Crystal  Symmetry  System  Functional  Remark  Substitution energy [eV]
ordered In<sub>0.5</sub>Al<sub>0.5</sub>S  C2/m  iodine incorporated on the sulfur sublattice (2-fold site), 1-in-16 replacement  PBEsol  doubtful  0.66
Cd<sub>2</sub>SeTe<sub>2</sub>Zn  Cm  arsenic incorporated on the selenium sublattice, 1-in-6 replacement  PET-MAD-S 1.6 (machine-learned potential)  -  1.47
4H-CSi  -  iron incorporated on the silicon sublattice (site 2 of 2), 1-in-16 replacement  LDA  -  3.52
B<sub>4</sub>Rh<sub>4</sub>Y  P4<sub>2</sub>/nmc  nitrogen incorporated on the boron sublattice, 1-in-16 replacement  r2SCAN  -  1.39
Ba3TiSn2O9  P-3m1  Pb substituting for Sn, 1 in 4  r2SCAN  -  2.89
FeGaRhRu  F-43m  manganese incorporated on the ruthenium sublattice, 1-in-8 replacement  PBEsol  -  0.49
ordered Sn<sub>0.5</sub>Ge<sub>0.5</sub>Se<sub>0.75</sub>Te<sub>0.25</sub>  Pm  bismuth incorporated on the tellurium sublattice (3-fold site), 1-in-4 replacement  r2SCAN+rVV10  -  1.34
N<sub>5</sub>Nb<sub>2</sub>Ti<sub>2</sub>Zr  I4mm  oxygen incorporated on the nitrogen sublattice (next to 5 Ti and 1 Zr), 1-in-25 replacement  HSE06  doubtful: it includes the strain energy of another functional's geometry  -1.47
CuNbRu  I4mm  hafnium incorporated on the niobium sublattice, 1-in-9 replacement  rev-vdW-DF2  doubtful: it includes the strain energy of another functional's geometry  -0.91
Ta2NbW3C6  Cm  Hf substituting for W (site 2 of 3), 1 in 6  LDA  doubtful: it includes the strain energy of another functional's geometry  0.45
In4Sn3O12  P1  Ga substituting for In (site 3 of 4), 1 in 8  PBEsol  doubtful: the cell isn't fully relaxed  -0.31
Ga<sub>5</sub>Rh<sub>3</sub>  P-1  lead incorporated on the gallium sublattice (site 3 of 5), 1-in-20 replacement  MACE-MPA-0 (machine-learned potential)  -  1.82
L12 Pt3Ag  Pm-3m  Sn substituting for Ag, 1 in 8  BLYP  doubtful: it includes the strain energy of another functional's geometry  -0.73
Cu2ZnSiS4  Pmn21  Ca substituting for Cu, 1 in 8  BEEF-vdW  doubtful: it includes the strain energy of another functional's geometry  -1.00
Ni<sub>5</sub>Pt<sub>6</sub>Si  C2/m  iron incorporated on the nickel sublattice (site 3 of 3), 1-in-15 replacement  PET-OMat-S (machine-learned potential)  -  -0.33
NbRhSe<sub>2</sub>Te<sub>2</sub>  Pm  antimony incorporated on the selenium sublattice (next to 2 Nb and 1 Rh), 1-in-8 replacement  r2SCAN  doubtful: it includes the strain energy of another functional's geometry  1.42
O<sub>4</sub>SiZr  I4<sub>1</sub>/amd  gallium incorporated on the zirconium sublattice, 1-in-6 replacement  PBEsol  -  8.85
anti-NiAs-type NNb  -  platinum incorporated on the niobium sublattice, 1-in-18 replacement  r2SCAN+D3(BJ)-ATM  -  5.48
Mo3B2  P4/mbm  Nb substituting for Mo (12-fold site), 1 in 18  r2SCAN  -  -0.31
La<sub>2</sub>LuO<sub>6</sub>Y  P2<sub>1</sub>/c  strontium incorporated on the lanthanum sublattice, 1-in-8 replacement  PBEsol  -  3.47
Ba<sub>2</sub>GeSe<sub>4</sub>  P2<sub>1</sub>/m  lead incorporated on the germanium sublattice, 1-in-4 replacement  PBEsol  -  1.26
ordered In<sub>0.875</sub>Ga<sub>0.125</sub>P<sub>0.75</sub>Sb<sub>0.25</sub>  Cm  mercury incorporated on the indium sublattice (site 4 of 5), 1-in-14 replacement  LDA  doubtful: it includes the strain energy of another functional's geometry  0.96
NbNi<sub>5</sub>Sn<sub>5</sub>Zr<sub>4</sub>  R3m  aluminum incorporated on the tin sublattice (site 5 of 5), 1-in-15 replacement  BEEF-vdW  doubtful: it includes the strain energy of another functional's geometry  0.09
CSeTiZr  P6<sub>3</sub>mc  silicon incorporated on the carbon sublattice, 1-in-8 replacement  TM  doubtful: it includes the strain energy of another functional's geometry  1.77